Computed values

- monoclinic Lu4O4HF3 [Pm]: DFT-PBEsol computed bandgap 4.2 eV
- orthorhombic In2ScN3 [Immm]: r²SCANh computed bandgap 1.9 eV
- Ru2GeSn [P4/mmm]: DFT-r2SCAN computed bandgap 0.0 eV
- rhombohedral WTi6O12 [R-3]: DFT-PBEsol computed bandgap 0.0 eV
- tetragonal ZrCdRb2O4 [I-4]: DFT-PBEsol computed bandgap 2.7 eV
- tetragonal GaB2N2P [I-4m2], (110)-plane biaxial strain: -1.5%, cell clamped out of plane: DFT-PBEsol computed bandgap 0.6 eV
- tetragonal Pb3SSe2 [I4/mmm]: GW (G0W0 from r²SCAN) computed bandgap 0.8 eV
- cubic SnAgLu2 [Fm-3m], same cell size and shape as Y2AgSn: DFT-HSE06 computed bandgap 0.0 eV
- orthorhombic InAl2Co6Hf3 [Immm]: HSEsol computed bandgap 0.0 eV
- Ba4AsSbBr2 [P2/m]: DFT-HSE06 computed bandgap 1.6 eV
- Ca2SeF2 [P-3m1]: GW (G0W0 from HSE06) computed bandgap 5.0 eV
- cubic SnV4Te8 [F-43m]: DFT (LDA) computed bandgap 0.0 eV
- TiSnTeSSe2 [P1]: optB86b-vdW computed bandgap 0.3 eV
- trigonal Al3In3NP5 [P3m1], +1% uniaxial deformation along [1-100]: r²SCAN+D4 computed bandgap 0.0 eV
- orthorhombic Al3Ga5Sb4As4 [Amm2]: DFT-HSE06 computed bandgap 0.9 eV
- rhombohedral Hg3BeTeS3 [R3m]: DFT-HSE06 computed bandgap 1.2 eV